compound & symmetry & case & theory & remark & result \\
\hline
amorphous SiO2 with 4.1 OH per nm² & - & gain peak (mostly the O-C stretch of CH3 bonded to O; the higher in wavenumber of 2 such) in the infrared difference spectrum (after less before, reacting groups only, field normal to the surface, 20 cm-1 line width) of the step O-H* + Si(nPr)(OMe)3 → O-Si(OMe)3* + C3H8, 1.5 nm² cell & r2SCAN+rVV10 & such values missed their lab check in r2SCAN+rVV10; one small patch, and a learned potential made the glass; the product may have lower forms & harmonic wavenumber 1111 1/cm \\
clean Ru(0001) & - & band of the skeletal bend at Ru bonded to C and 9 Ru (mixed with the skeletal bend at CH2 bonded to C and three Ru; antisymmetric Ru-C stretch of CH2 bonded to C and three Ru; one mode per cell) at the reacting site before the step ZnEt* → Zn* + Et* (earlier: ZnEt2 dissociates at its bond to Et), 1.0 nm² cell & GGA-PBEsol & such values missed their lab check in r2SCAN+rVV10 & harmonic wavenumber 332 1/cm \\
gallium monoarsenide & - & H$_{\mathrm{i}}$–O$_{\mathrm{As}}$ pair, charge +2, Cs symmetry, local vibrational mode: the 4th highest of 5 & r²SCAN & - & harmonic wavenumber 347 1/cm; harmonic wavenumber with deuterium substituted for the hydrogen atom of the defect 340 1/cm; ¹⁸O-labelled mode wavenumber in the harmonic approximation (label replacing the ¹⁶O of the defect) 330 1/cm \\
β-phase Si$_{3}$N$_{4}$ (0001) surface with areal densities of 6.0 NH$_{2}$/nm² and 6.0 NH/nm² & - & band of the Si-N stretch of NH2 bonded to Hf and Si (4 modes per cell) at the reacting site after the step N-HfCl3* + NH3 → N-HfCl2(NH2)* + HCl (earlier: HfCl4 binds at N-H and loses Cl as HCl), 1.5 nm² cell & r2SCAN+rVV10 & such values missed their lab check in r2SCAN+rVV10; the product may have lower forms; less sure, as it couples to atoms that were held & ω$_{harm}$ (intensity-weighted mean) 800 1/cm; harmonic wavenumber with deuterium substituted for hydrogen 770 1/cm \\
4H-carborundum & - & complex formed by a C self-interstitial and a substitutional vanadium impurity at the Si site, 4H polytype, charge +2, Cs symmetry, local vibrational mode: the 3rd highest of 3 found about its light atoms, mostly of atoms other than the defect's C, in a phonon gap & RPBE at r2SCAN's lattice & its lab check passed, but had no case like this; further local modes may be missing & harmonic wavenumber 638 1/cm \\
aluminium nitride & - & N$_{\mathrm{i}}$–Ge$_{\mathrm{Al}}$ pair, charge 0, Cs symmetry, local vibrational mode: the only one, an asymmetric N-N-Ge stretch & RPBE at r2SCAN's lattice & - & harmonic wavenumber 1118 1/cm \\
clean Al(111) & - & band of the skeletal bend at N bonded to Al and two C (mixed with the motion of the slab's own bonds; Al-N stretch of N bonded to Al and two C; one mode per cell) at the reacting site after the step Hf(NMe2)4 → Hf(NMe2)3* + NMe2*, 1.1 nm² cell & rev-vdW-DF2 & such values missed their lab check in r2SCAN+rVV10; the product may have lower forms & harmonic wavenumber 357 1/cm \\
bare Rh(111) & - & gain peak (mostly the scissor of CH2 bonded to C and Rh) in the infrared difference spectrum (after less before, reacting groups only, field normal to the surface, 20 cm-1 line width) of the step ZnEt2 → ZnEt* + Et*, 1.0 nm² cell & r2SCAN+rVV10 & such values missed their lab check in r2SCAN+rVV10; the product may have lower forms & harmonic wavenumber 1419 1/cm \\
aluminium arsenide & - & Si$_{\mathrm{Al}}$–C$_{\mathrm{As}}$ pair, charge 0, C3v symmetry, local vibrational mode: the highest of 5 found about its light atoms, mainly a stretch of Si-C & r²SCAN & further local modes may be missing & harmonic wavenumber 645 1/cm; ω$_{harm}$ (64-site cell, 1 k-point) 634 1/cm; harmonic frequency with the defect's ²⁸Si replaced by ³⁰Si 642 1/cm; harmonic LVM frequency (defect carbon as ¹³C instead of ¹²C) 625 1/cm \\
hydroxylated monoclinic HfO$_{2}$($\bar{1}$11) with terminal and bridging OH densities of 2.3 and 2.3 nm⁻² respectively & - & band of the skeletal bend at Si bonded to C, two Cl and two O (one mode per cell) at the reacting site after the step O-H* + Si(nPr)Cl3 → O-Si(nPr)Cl2* + HCl, 1.3 nm² cell & GGA-PBEsol & such values missed their lab check in r2SCAN+rVV10; the product may have lower forms & harmonic wavenumber 401 1/cm \\
h-boron nitride & - & H$_{\mathrm{i}}$–Be$_{\mathrm{B}}$ pair, at the measured lattice, charge 0, Cs symmetry, local vibrational mode: the only one, mainly a stretch of N-H & GGA-PBEsol & - & harmonic wavenumber 3160 1/cm \\
zinc-blende GaP & F-43m & N on P's site next to interstitial H, charge -1, C2v symmetry, local vibrational mode: the 3rd highest of 6, a bend or wag of H across its bonds to Ga and Ga & RPBE at r2SCAN's lattice & the cell may be too small & ω$_{harm}$ (64-site cell, 1 k-point) 770 1/cm \\